rhombohedral cadmium zinc selenide (Cd5Zn2Se7) in R3m, rhombohedral, point defect Ag_Cd (site 3 of 5), 6.67% Ag | HSE06 | computed width of the largest electronic gap close to E_F: 1.378 eV | computed E_LUMO − E_HOMO: 0.000 eV
tetragonal barium iridium germanide (BaIrGe) in P4/nmm, tetragonal, point defect As_Ge, 1 in 16 | HSE06 | density of states within about 0.4 eV of the Fermi energy: 0.459 states/eV per atom
tetragonal MnNi2Cu intermetallic in I4/mmm, tetragonal | PBEsol | polycrystalline longitudinal sound velocity: 5.806 km/s | shear sound speed (polycrystalline): 3.086 km/s | θ_D from the mean sound velocity: 461.4 K
rhombohedral magnesium palladium fluoride (MgPdF6) in R-3, rhombohedral | LDA | computed energy band gap: 1.74 eV
monoclinic indium aluminum antimonide (InAl5Sb6) in Pm, monoclinic, neutral point defect V_Sb (site 6 of 6), 48-atom cell | LDA | computed E_LUMO − E_HOMO: 0.000 eV
orthorhombic barium cobalt oxide (BaCoO3) in Cmcm, orthorhombic, (1 0 0) facet, 8.5 Å film | PBEsol | E_vac − E_F: 4.57 eV
Mg2Cd3STe4 in Cm, Au substituting for Mg, 1 in 6 | SOGGA (remark: doubtful: it includes the strain energy of another functional's geometry) | energy of substitution: 2.58 eV
SnGe4S2Te3 in R3m, (11-20) surface, 6.1 Å film | r2SCAN | IP: 5.12 eV
orthorhombic zirconium cobalt germanide (ZrCoGe) in Pnma, orthorhombic, (0 1 0) facet, 3.9 Å film | WC | E_vac − E_F: 4.14 eV
BaCaSn intermetallic, film with its surfaces parallel to the (001) planes, about 10 Å thick | rVV10 | conduction band minimum below the vacuum level: 2.48 eV
tetragonal copper mercury aluminum sulfide (CuHg2AlS4) in I-4, tetragonal | SCAN (remark: doubtful: it includes the strain energy of another functional's geometry) | formation enthalpy: -0.61 eV atom⁻¹
PdNiGe in P4/nmm, Pb substituting for Pd, 1 in 8 | HSE06 | density of states within about 0.4 eV of the Fermi energy: 0.303 states/eV per atom
cubic FeCo2Ga intermetallic in Fm-3m, cubic, point defect Hf_Ga, 25% Hf | LDA | density of states within about 0.4 eV of the Fermi energy: 0.848 states/eV per atom | DOS spin polarization near E_F: -51.64 % | total spin moment per cell: 19.23 Bohr magnetons | largest atomic spin magnetic moment: 2.757 Bohr magnetons
strontium rhodium antimonide (Sr6RhSb2), film with its surfaces parallel to the (10-10) planes, about 8 Å thick (on the ordered crystal's own axes), with Ba for the outermost Sr | HSE06 | E_vac − E_F: 2.16 eV
cubic vanadium manganese arsenide (VMn2As) in Fm-3m, cubic | PET-OMat-S (machine-learned potential) (remark: without LO-TO splitting) | top zone-centre optical mode: 289 1/cm
rhombohedral GaIn3AsSb3 in R3m, rhombohedral, point defect Cd_In (next to 3 As and 1 Sb), 1 in 12 | HSE06 | energy of substitution: 0.57 eV
rhombohedral Sr2RhGa intermetallic in R3m, rhombohedral, (11-20) facet, 10.7 Å film | MACE-MPA-0 (machine-learned potential) | surface energy γ: 0.55 J/m^2
orthorhombic AlInAsSb in Pmmn, orthorhombic, neutral point defect Al_Sb, 32-atom cell | rVV10 | density of states within about 0.4 eV of the Fermi energy: 0.391 states/eV per atom
tetragonal CrRh2Sn intermetallic in P4/mmm, tetragonal, point defect Pt_Rh, 1 in 16 | WC (remark: doubtful: it includes the strain energy of another functional's geometry) | energy of substitution: -0.06 eV
triclinic Al3In3P2Sb4 in P1, triclinic | r²SCANh | computed width of the largest electronic gap close to E_F: 0.786 eV | computed E_LUMO − E_HOMO: 0.786 eV
tetragonal TiPd2Zn3 intermetallic in P4mm, tetragonal, (1 1 0) facet, 4.5 Å film | LDA (remark: doubtful) | E_vac − E_F: 4.26 eV
trigonal Y3PBi2 in P-3m1, trigonal, neutral point defect V_Y (next to 3 Bi and 3 P), 24-atom cell | r2SCAN | average outward breathing displacement of the defect's nearest neighbours: 0.002 angstrom | maximum atomic displacement in the host lattice: 0.148 angstrom
tetragonal Ti5Mo3 intermetallic in P4/mmm, tetragonal, (1 1 0) facet, 6.7 Å film | LDA (remark: doubtful: it includes the strain energy of another functional's geometry) | surface energy γ: 2.42 J/m^2
tetragonal HfPd9Bi2 intermetallic in P4/mmm, tetragonal, neutral point defect N_i, 24-atom cell | BLYP | density of states within about 0.4 eV of the Fermi energy: 0.475 states/eV per atom